DFT results

| compound | space group | functional | N(E) within ~0.2 eV of E_F [states/eV per atom] |
|---|---|---|---|
| ZrTiNbSb | I4/mmm | HSE06 | 0.472 |
| Ru3Ni2Cu | P3m1 | vdW-DF | 1.068 |